Relaxed structures from a DFT study of SiI2N(CH3)2 adsorbed on Si-terminated Mo5Si3(110)

They can include metastable forms and reference structures, such as a clean host or a free molecule. Learned potentials proposed many of the starting structures, and made any amorphous part.

A slab (C2H6I2Mo30NSi25), relaxed in rev-vdW-DF2 with the first 21 atoms held:
66
Lattice="10.0396 0 0 -0.743 10.012 0 0 0 25" pbc="T T F"
Si 9.141 0.834 6
Si 7.344 2.503 6
Si 5.547 4.172 6
Si 3.75 5.84 6
Si 1.953 7.509 6
Si 0.156 9.178 6
Mo 6.842 0.161 7.01
Mo 1.4 1.508 7.01
Mo 3.248 3.498 7.01
Mo 7.846 4.845 7.01
Mo -0.346 6.835 7.01
Mo 4.251 8.183 7.01
Si 4.121 0.834 7.129
Si 0.527 4.172 7.129
Si 6.973 7.509 7.129
Mo 8.93 2.409 8.058
Mo 5.758 2.597 8.058
Mo 5.335 5.746 8.058
Mo 2.164 5.935 8.058
Mo 1.741 9.083 8.058
Mo 8.61 9.272 8.058
Mo 5.007 0.015 9.427
Si 0.774 0.832 9.379
Si 7.474 0.828 9.381
Mo 3.242 1.658 9.423
Mo 1.41 3.356 9.418
Si 3.869 4.178 9.381
Si 7.231 4.184 9.379
Si 0.265 7.492 9.429
Si 3.628 7.503 9.384
Mo 6.093 8.329 9.42
Mo -0.355 4.998 9.46
Mo 7.862 6.689 9.451
Mo 8.943 2.433 10.723
Mo 5.761 2.593 10.701
Mo 5.361 5.753 10.732
Mo 2.121 5.942 10.747
Mo 1.754 9.097 10.701
Mo 8.623 9.233 10.746
Mo 6.842 0.15 11.738
Mo 1.432 1.569 11.719
Mo 3.247 3.508 11.737
Mo 4.298 8.211 11.73
Si 4.128 0.843 11.833
Si 0.539 4.174 11.819
Si 6.966 7.511 11.8
Mo 7.838 4.819 11.859
Mo -0.344 6.873 12.048
Si 9.158 0.855 12.712
Si 3.756 5.859 12.734
Si 2.028 7.573 12.739
Si 0.227 9.281 12.748
Si 7.324 2.463 12.752
Si 5.514 4.154 12.757
Si 8.434 5.106 14.222
H 7.412 7.767 14.411
N 9.278 6.709 14.489
H 8.828 8.746 14.876
C 8.35 7.758 14.982
H 1.184 6.025 15.052
I -0.14 3.381 15.411
C 0.418 6.734 15.388
H 0.843 7.749 15.393
I 6.412 5.05 15.872
H 8.117 7.587 16.046
H 0.115 6.472 16.416

A slab (C2H6I2Mo30NSi25), relaxed in rev-vdW-DF2 with the first 21 atoms held:
66
Lattice="10.0396 0 0 -0.743 10.012 0 0 0 25" pbc="T T F"
Si 9.141 0.834 6
Si 7.344 2.503 6
Si 5.547 4.172 6
Si 3.75 5.84 6
Si 1.953 7.509 6
Si 0.156 9.178 6
Mo 6.842 0.161 7.01
Mo 1.4 1.508 7.01
Mo 3.248 3.498 7.01
Mo 7.846 4.845 7.01
Mo -0.346 6.835 7.01
Mo 4.251 8.183 7.01
Si 4.121 0.834 7.129
Si 0.527 4.172 7.129
Si 6.973 7.509 7.129
Mo 8.93 2.409 8.058
Mo 5.758 2.597 8.058
Mo 5.335 5.746 8.058
Mo 2.164 5.935 8.058
Mo 1.741 9.083 8.058
Mo 8.61 9.272 8.058
Mo 5.007 0.02 9.425
Si 0.775 0.835 9.387
Si 7.472 0.844 9.386
Mo 3.237 1.655 9.434
Mo 1.409 3.35 9.427
Si 3.865 4.176 9.386
Si 7.227 4.169 9.38
Mo -0.353 4.993 9.426
Mo 7.857 6.699 9.431
Si 0.272 7.519 9.383
Si 3.638 7.506 9.377
Mo 6.097 8.333 9.425
Mo 5.719 2.595 10.718
Mo 5.359 5.77 10.726
Mo 2.16 5.913 10.726
Mo 1.77 9.102 10.714
Mo 8.95 2.435 10.754
Mo 8.595 9.279 10.773
Mo 6.819 0.152 11.741
Mo 7.86 4.878 11.729
Mo -0.351 6.801 11.733
Mo 4.278 8.217 11.731
Si 4.131 0.834 11.828
Mo 1.416 1.497 11.842
Mo 3.255 3.511 11.77
Si 0.533 4.171 11.813
Si 6.977 7.52 11.844
Si 7.281 2.509 12.691
Si 1.976 7.503 12.737
Si 0.206 9.128 12.704
Si 9.104 0.879 12.832
Si 5.545 4.198 12.774
Si 3.77 5.864 12.755
Si 1.36 1.602 14.309
N 9.546 1.093 14.762
H 8.861 3.111 14.95
H 9.15 9.012 15.065
H 7.705 1.853 15.498
C 8.766 2.148 15.463
I 1.71 3.846 15.508
H 7.501 9.587 15.463
C 8.574 9.834 15.51
I 2.796 0.133 15.796
H 9.151 2.255 16.489
H 8.886 9.961 16.556

A slab (C2H6I2Mo30NSi25), relaxed in rev-vdW-DF2 with the first 21 atoms held:
66
Lattice="10.0396 0 0 -0.743 10.012 0 0 0 25" pbc="T T F"
Si 9.141 0.834 6
Si 7.344 2.503 6
Si 5.547 4.172 6
Si 3.75 5.84 6
Si 1.953 7.509 6
Si 0.156 9.178 6
Mo 6.842 0.161 7.01
Mo 1.4 1.508 7.01
Mo 3.248 3.498 7.01
Mo 7.846 4.845 7.01
Mo -0.346 6.835 7.01
Mo 4.251 8.183 7.01
Si 4.121 0.834 7.129
Si 0.527 4.172 7.129
Si 6.973 7.509 7.129
Mo 8.93 2.409 8.058
Mo 5.758 2.597 8.058
Mo 5.335 5.746 8.058
Mo 2.164 5.935 8.058
Mo 1.741 9.083 8.058
Mo 8.61 9.272 8.058
Mo 5.004 0.014 9.428
Si 0.758 0.84 9.372
Si 7.469 0.846 9.386
Mo 3.242 1.653 9.424
Mo 1.416 3.358 9.414
Si 3.897 4.17 9.386
Si 7.21 4.167 9.387
Mo -0.366 4.987 9.425
Mo 7.86 6.691 9.438
Si 0.274 7.485 9.396
Si 3.641 7.501 9.381
Mo 6.101 8.332 9.428
Mo 2.137 5.936 10.734
Mo 1.749 9.101 10.694
Mo 8.626 9.213 10.734
Mo 8.963 2.419 10.753
Mo 5.742 2.577 10.796
Mo 5.364 5.764 10.757
Mo 6.828 0.1 11.728
Mo 1.423 1.532 11.704
Mo 3.16 3.478 11.711
Mo 4.291 8.2 11.738
Si 4.119 0.832 11.834
Si 0.511 4.183 11.794
Mo 7.841 4.861 11.778
Si 6.991 7.495 11.832
Mo -0.298 6.838 11.869
Si 9.131 0.747 12.714
Si 3.706 5.84 12.73
Si 7.389 2.43 12.773
Si 5.388 4.145 12.79
Si 2.022 7.574 12.76
Si 0.206 9.243 12.765
Si 7.182 4.693 14.176
N 7.458 2.886 14.691
H 9.573 3.149 14.725
I 0.233 6.296 14.693
H 5.429 2.346 15.031
C 8.786 2.679 15.33
H 8.989 1.601 15.427
H 6.64 1.117 15.527
C 6.414 2.195 15.493
I 6.488 5.951 16.214
H 8.774 3.141 16.33
H 6.404 2.608 16.512

A slab (C2H6I2Mo30NSi25), relaxed in rev-vdW-DF2 with the first 21 atoms held:
66
Lattice="10.0396 0 0 -0.743 10.012 0 0 0 25" pbc="T T F"
Si 9.141 0.834 6
Si 7.344 2.503 6
Si 5.547 4.172 6
Si 3.75 5.84 6
Si 1.953 7.509 6
Si 0.156 9.178 6
Mo 6.842 0.161 7.01
Mo 1.4 1.508 7.01
Mo 3.248 3.498 7.01
Mo 7.846 4.845 7.01
Mo -0.346 6.835 7.01
Mo 4.251 8.183 7.01
Si 4.121 0.834 7.129
Si 0.527 4.172 7.129
Si 6.973 7.509 7.129
Mo 8.93 2.409 8.058
Mo 5.758 2.597 8.058
Mo 5.335 5.746 8.058
Mo 2.164 5.935 8.058
Mo 1.741 9.083 8.058
Mo 8.61 9.272 8.058
Si 0.772 0.834 9.379
Si 7.452 0.819 9.429
Mo 3.242 1.655 9.418
Mo 1.413 3.356 9.423
Si 3.881 4.167 9.381
Si 7.214 4.173 9.384
Mo -0.355 4.994 9.426
Mo 7.855 6.692 9.419
Si 0.273 7.515 9.381
Si 3.638 7.521 9.379
Mo 6.089 8.335 9.45
Mo 5.011 0.016 9.46
Mo 8.942 2.422 10.703
Mo 5.769 2.554 10.747
Mo 5.341 5.771 10.732
Mo 2.159 5.938 10.703
Mo 1.764 9.099 10.722
Mo 8.57 9.282 10.746
Mo 1.458 1.544 11.719
Mo 3.258 3.497 11.736
Mo 7.871 4.893 11.73
Mo -0.357 6.834 11.737
Si 4.123 0.846 11.818
Si 0.536 4.179 11.833
Si 6.976 7.502 11.799
Mo 4.225 8.172 11.859
Mo 6.88 0.163 12.048
Si 9.239 0.912 12.749
Si 7.4 2.581 12.741
Si 5.566 4.179 12.734
Si 0.176 9.195 12.711
Si 3.737 5.807 12.757
Si 1.914 7.487 12.753
Si 4.46 8.797 14.222
H 7.165 7.927 14.399
N 6.01 9.734 14.489
H 8.074 9.393 14.852
C 7.114 8.864 14.969
H 5.961 1.62 15.072
I 3.393 0.157 15.395
C 6.715 0.894 15.398
H 7.704 1.378 15.4
I 4.515 6.788 15.888
H 6.967 8.622 16.035
H 6.478 0.568 16.425

A slab (C2H6I2Mo30NSi25), relaxed in rev-vdW-DF2 with the first 21 atoms held:
66
Lattice="10.0396 0 0 -0.743 10.012 0 0 0 25" pbc="T T F"
Si 9.141 0.834 6
Si 7.344 2.503 6
Si 5.547 4.172 6
Si 3.75 5.84 6
Si 1.953 7.509 6
Si 0.156 9.178 6
Mo 6.842 0.161 7.01
Mo 1.4 1.508 7.01
Mo 3.248 3.498 7.01
Mo 7.846 4.845 7.01
Mo -0.346 6.835 7.01
Mo 4.251 8.183 7.01
Si 4.121 0.834 7.129
Si 0.527 4.172 7.129
Si 6.973 7.509 7.129
Mo 8.93 2.409 8.058
Mo 5.758 2.597 8.058
Mo 5.335 5.746 8.058
Mo 2.164 5.935 8.058
Mo 1.741 9.083 8.058
Mo 8.61 9.272 8.058
Mo 5.001 0.015 9.424
Si 0.774 0.822 9.386
Si 7.485 0.828 9.372
Mo 3.239 1.655 9.428
Mo 1.399 3.349 9.428
Si 3.859 4.179 9.381
Si 7.226 4.196 9.396
Mo -0.36 4.989 9.438
Mo 7.866 6.693 9.425
Si 0.29 7.513 9.388
Si 3.603 7.511 9.386
Mo 6.085 8.322 9.414
Mo 8.914 2.467 10.734
Mo 5.751 2.579 10.694
Mo 5.363 5.744 10.734
Mo 2.137 5.917 10.757
Mo 1.758 9.104 10.796
Mo 8.577 9.261 10.753
Mo 6.821 0.136 11.704
Mo 1.416 1.569 11.728
Mo 3.21 3.48 11.738
Mo 4.341 8.202 11.711
Si 4.124 0.837 11.834
Si 0.509 4.185 11.832
Mo -0.341 6.819 11.779
Si 6.989 7.497 11.794
Mo 7.799 4.842 11.868
Si 9.153 0.922 12.714
Si 3.795 5.84 12.73
Si 7.295 2.438 12.765
Si 5.479 4.107 12.76
Si 2.114 7.536 12.789
Si 0.112 9.251 12.772
Si 0.321 6.989 14.176
I 7.264 5.381 14.694
H 7.971 8.533 14.727
N 0.047 8.796 14.69
H 2.076 9.336 15.029
C 8.759 9.004 15.33
H 9.298 0.07 15.428
H 1.609 0.553 15.525
C 1.092 9.488 15.491
I 1.01 5.731 16.215
H 8.772 8.543 16.331
H 1.102 9.075 16.511
